r2SCAN+rVV10 gives AuBiSb (space group C2) a R(450 nm) of 60 %, a R(550 nm) of 64 %, a R(633 nm) of 64 % and a R(650 nm) of 65 %.
r2SCAN+rVV10 gives Cs2Zn3GeAs4 (space group C222, no. 21) a R(450 nm) of 36 %, a R(550 nm) of 33 %, a R(633 nm) of 30 % and a R(650 nm) of 30 %.
DFT-r2SCAN predicts that HfTi2As2 (space group P4/mbm, no. 127) has a R(450 nm) of 44 %, a R(550 nm) of 49 %, a R(633 nm) of 55 % and a R(650 nm) of 55 %.
r2SCAN+U predicts that Sr2NiFeO6 (space group Fm-3m, no. 225) has a R(450 nm) of 29 %, a R(550 nm) of 24 %, a R(633 nm) of 21 % and a R(650 nm) of 21 %.
DFT-r2SCAN predicts that TaNb6Sb (space group Pm-3, no. 200) has a R(450 nm) of 58 %, a R(550 nm) of 59 %, a R(633 nm) of 62 % and a R(650 nm) of 62 %.
DFT-r2SCAN gives Sc2IrIn (space group P4/mmm) a R(450 nm) of 46 %, a R(550 nm) of 49 %, a R(633 nm) of 53 % and a R(650 nm) of 53 %.
DFT-r2SCAN gives Ca3Pd3Ge (space group Cmcm, no. 63) a R(450 nm) of 46 %, a R(550 nm) of 48 %, a R(633 nm) of 58 % and a R(650 nm) of 60 %.
DFT-r2SCAN predicts that La2NiPt3P4 (space group P-4m2, no. 115) has a R(450 nm) of 42 %, a R(550 nm) of 44 %, a R(633 nm) of 44 % and a R(650 nm) of 43 %.
DFT-r2SCAN gives V6RhAs (space group Pm-3, no. 200) a R(450 nm) of 62 %, a R(550 nm) of 67 %, a R(633 nm) of 69 % and a R(650 nm) of 71 %.
DFT-r2SCAN gives BaLa4Au5 (space group P4/mmm, no. 123) a R(450 nm) of 41 %, a R(550 nm) of 65 %, a R(633 nm) of 60 % and a R(650 nm) of 58 %.
DFT-r2SCAN gives YPd5As (space group P4/mmm, no. 123) a R(450 nm) of 50 %, a R(550 nm) of 62 %, a R(633 nm) of 61 % and a R(650 nm) of 60 %.
DFT-r2SCAN predicts that LaNi4In (space group F-43m) has a R(450 nm) of 45 %, a R(550 nm) of 49 %, a R(633 nm) of 54 % and a R(650 nm) of 56 %.